First-principles data

gas-phase ion-pair formation e⁻ + Si(iPr)4 → Si(iPr)3⁺ + iPr⁻ + e⁻ by PBE0-D3(BJ)//ωB97X-D3(BJ) (remark: not checked against measurements) => thermochemical threshold at 0 K 9.55 eV
a-SiO2 with 4.1 surface OH sites per nm², band of the bend of OH bonded to Si (mixed with the Si-O stretch of OH bonded to Si; motion of the slab's own bonds; the 2nd highest in wavenumber of 4 such; one mode per cell) at the reacting site before the step O-H* + SiMe3(NMe2) → O-SiMe2(NMe2)* + CH4, in-plane cell area of 1.5 nm² by r2SCAN+rVV10 (remark: not checked against measurements; one small patch, and a learned potential made the glass) => out-of-plane IR intensity per cell 1.9 km/mol
tetragonal MoSi2 (I4/mmm), C11b-type structure, tensile axis [111], uniaxial stress state by DFT (r2SCAN) (remark: past the first instability in r2SCAN) => true stress in tension at 12.5% strain 37.7 GPa, true stress in tension at 15% strain 39.6 GPa, true stress in tension at 16.3% strain 40.0 GPa, true stress in tension at 16.9% strain 39.9 GPa, true stress in tension at 17.5% strain 39.7 GPa, true stress in tension at 18.1% strain 39.1 GPa
cubic Ir (Fm-3m), one-dimensional strain normal to (100), laterally clamped by DFT (r2SCAN) (remark: past the first instability in r2SCAN) => spacing of the Ir-Ir neighbours stretched most by the load at 30% strain in tension 3.152 Å
tetragonal MgGa (I4_1/a), structure optimized with r2SCAN by HSE06 + Boltzmann transport with a constant relaxation time (remark: the same calculation in r2SCAN missed its lab check on Hall coefficients for a constant mean free path) => ordinary RH at 295 K (H ∥ a, low-field limit, negative if electron-like) -0.326 ×10⁻¹⁰ m³/C, weak-field ordinary Hall constant at 295 K for a c-axis field (positive if hole-like) 1.57 ×10⁻¹⁰ m³/C, direction-averaged ordinary low-field Hall coefficient RH at 295 K (negative for electrons) 0.306 ×10⁻¹⁰ m³/C
the reaction HCl* → Cl* + H* on Ni-terminated δ-Ni2Si(100) (axes b < a < c) by r2SCAN+rVV10//rev-vdW-DF2 (remark: the same calculation in rev-vdW-DF2 missed its lab check; the saddle is mainly another motion than the bond's breaking) => energy barrier for the surface reaction from the adsorbed initial state 0.06 eV, saddle-point energy with respect to the gaseous reactant -0.54 eV
amorphous Al2O3 with 7.2 OH per nm², bis(ethylcyclopentadienyl)ruthenium adsorbed on a full inhibitor layer of bis(dimethylamino)dimethylsilane (bound by SiMe2(NMe2)2 + H* → SiC4H12N* + C2H7N; 1.8 per nm²), less one molecule per cell,, 1.11 nm² cell by transition-state theory on rev-vdW-DF2//r2SCAN+rVV10 (remark: not checked against measurements; one patch of a glass that a learned potential made; the slab has a lower form; with estimated vibrations) => activation energy of non-dissociative desorption at 250 °C (Arrhenius) 0.94 eV, decadic logarithm of the molecular desorption rate constant in s⁻¹ at 150 °C 7.0, decadic logarithm of the molecular desorption rate constant in s⁻¹ at 250 °C 9.1, decadic logarithm of the molecular desorption rate constant in s⁻¹ at 350 °C 10.6
Ti-for-Si substitution at the (211) twin boundary in C11b WSi2, solute at the Si site with the most free volume, 1 atom per 0.85 nm² by DFT (r2SCAN) (remark: not checked against measurements) => segregation energy E_seg (zero: solute substituting in bulk WSi2, negative: bound) -2.45 eV
O at an interstitial site in a-Ga2O3, at a site where it relaxes in charge state 0 to a peroxide ion, with O–Ga bonds of 1.97 and 1.98 Å on one O and 1.94 and 1.95 Å on the other by hybrid DFT (HSE06) (remark: a learned potential made the glass; not checked against measurements, and a related check on crystals missed; the RPA puts such levels lower in energy; one site in one model) => trap depth Ec − Et (0/−2) 1.57 eV
freestanding (-111)-oriented monoclinic ZrO2 (P21/c) thin film with a thickness of 6 cation layers, 2 Zr replaced by La in the middle of the film, with 1 O vacancy, per 44 Å² cell, no adsorbates by r2SCAN+rVV10 (remark: not checked against measurements) => dopant solution energy (source: hexagonal La2O3, sink: monoclinic ZrO2) 0.906 eV per La, abs. change in face-to-face E_vac offset (doped vs. undoped) 0.34 eV
ion-pair production in the gas phase (e + Mo(CO)(NO) → Mo(CO)⁺ + NO⁻ + e) by PBE0-D3(BJ)//ωB97X-D3(BJ) (remark: not checked against measurements; a ground state's spin is unsure) => thermochemical threshold at 0 K 9.15 eV
gas-phase dissociative electron attachment e⁻ + GaMe2Et → GaMeEt⁻ + CH3 by PBE0-D3(BJ)//ωB97X-D3(BJ) (remark: not checked against measurements) => thermochemical threshold at 0 K 2.19 eV
atomic Ru adsorbed on the Al/Ru-terminated (211) facet of RuAl (structure type CsCl), unreconstructed by RPBE (remark: the same calculation in r2SCAN missed its lab check on pure metals' adatoms; its lowest form is Ru on Al's site plus Al adatom; uses lower magnetic states in which it wasn't relaxed; this ideal face wouldn't be stable in equilibrium) => saddle-point energy for migration across [01-1] relative to the path's lowest metastable state 0.80 eV, saddle-point energy for hopping across [01-1], referenced to the unreconstructed defect 0.78 eV
gaseous SiF2(OtBu), name: (tert-butoxo)difluorosilicon by ωB97M-V without VV10//ωB97X-D3(BJ) => dipole moment 3.08 D
gas-phase ion-pair formation e⁻ + GaMe2(NSi2H6) → GaMe2⁺ + NSi2H6⁻ + e⁻ by PBE0-D3(BJ)//ωB97X-D3(BJ) (remark: not checked against measurements) => thermochemical threshold at 0 K 7.21 eV
intermediate in the aqueous cleavage of the Ge-H bond of Ge(SiH3)2(OH)-H (a cluster model of SiGe) by HF, 3 further explicit waters, etchant at 1 mol/L, associative path; at this point: adduct by ωB97M-V/SMD//B3LYP-D4 => bond order (Wiberg) of the Ge–H linkage to the departing fragment 0.94, IAO atomic charge at the Ge centre 0.50 e, IAO partial charge of the leaving hydrogen atom -0.08 e, Wiberg bond index of the newly formed Ge–F bond 0.47
NH(ads) on Ru(0001), in-plane cell area 1.02 nm² by r2SCAN+rVV10//rev-vdW-DF2 (remark: a forced packing, past saturation) => average formation energy per adsorbate at a coverage of 16.7 nm⁻², relative to gas-phase NH3 and H2 0.60 eV
Al–Pd pair (neutral atoms, isolated), lowest-energy state found, with respect to the isolated atoms by scalar-relativistic ωB97M-V (remark: not checked against measurements) => pair potential V(r) at r = 0.2 Å 10783.7 eV, pair potential V(r) at r = 0.25 Å 6612.7 eV, pair potential V(r) at r = 0.3 Å 4346.8 eV, pair potential V(r) at r = 0.35 Å 3027.7 eV, pair potential V(r) at r = 0.4 Å 2162.3 eV, pair potential V(r) at r = 0.45 Å 1551.4 eV
organosilicate glass (SiCOH) with CH2 as a quarter of its bridges (modelled as Si32C16O48H32), reaction Si-O + HBr → Si-Br + H-O of one molecule with one Si-O bond, at one 1.6 Å bond picked as typical, with the attacked Si bonded to 4 O, and the leaving O to 2 Si at an angle of 158° to the bond, in the product by r2SCAN+rVV10 (remark: the glass is a bond-switching model; the attacked bond doesn't fully break) => separation between the Si under attack and the departing O 1.80 Å, distance between the attacked Si and the Br of the molecule 2.50 Å, Br(molecule)–H(transferred) distance 3.86 Å, leaving O–transferred H separation 0.98 Å
wurtzite AlN alloyed with Ca and Ti at 8.33% and 8.33% of the cation sites, respectively, (0001) film, -1% biaxial strain, one Al40Ca4Ti4N48 SQS, single-domain by DFT (r2SCAN) (remark: not checked against measurements) => piezoelectric stress constant e33 1.40 C/m2, piezoelectric stress constant e31 -0.57 C/m2, piezoelectric stress constant e15 -0.38 C/m2, thin-film piezoelectric stress constant e31,f (clamped) -1.09 C/m2
amorphous InGaZnO4 of low density (5.24 g/cm³), In atom (with a share of the trapped electrons; neighbours O at 2.13, 2.17 and 2.20 Å; nearest metal Zn at 2.58 Å; 2.58 Å from the defect) at interstitial H (charge -1; as a hydroxyl; nearest metals Ga at 2.4 Å, Zn at 2.5 Å, Zn at 2.5 Å, In at 2.6 Å and In at 3.1 Å) by r2SCAN ΔSCF (remark: not checked against measurements; a learned potential made the glass; metals trap two of the electrons, and in HSE06 such forms are almost never as stable as charge +1; includes a lasting rearrangement of the glass; without the cell's charged background, about 0.2 eV higher per unit of positive charge) => ΔBE(In 3d) relative to the In mean in the defect-free film -0.29 eV
L12 Al3Sc Σ5 (310)[001] STGB containing Mn substituted for Al, with 1.89 solute atoms per square nanometre by LDA + Landauer transport (remark: the same calculation in r2SCAN missed its lab check on pure metals' clean boundaries; the functionals differ widely on the added resistance; what a magnetic solute adds depends strongly on the functional; may not be converged) => additional specific resistance due to the solute 0.060 fΩ m², specific resistance 1.82 fΩ m², mean electron reflection probability 51.4 %, Landauer conductance per unit area 0.2817 ×10¹⁵ S/m²
amorphous 5:1:3 indium-gallium-zinc oxide, O atom (bonded to 2 In, 1 Ga and 1 Zn at 1.98 to 2.29 Å), quenched, defect-free, sample ID 3 by LAK on r2SCAN geometries (remark: such values missed their lab check; a learned potential made the glass) => electric quadrupole coupling constant C_Q of the O-17 nucleus 2.38 MHz
amorphous 3:1:2 indium-gallium-zinc oxide, O atom (bonded to 2 In and 2 Zn; 1.90 Å from the defect) at interstitial H (charge -1; as a hydroxyl; nearest metals Zn at 2.3 Å, Zn at 2.5 Å, In at 2.6 Å, In at 2.6 Å and In at 2.9 Å) by LAK on r2SCAN geometries (remark: such values missed their lab check; a learned potential made the glass; it may ionize in a larger cell; metals trap two of the electrons, and in HSE06 such forms are almost never as stable as charge +1) => electric quadrupole coupling constant C_Q of the O-17 nucleus -2.05 MHz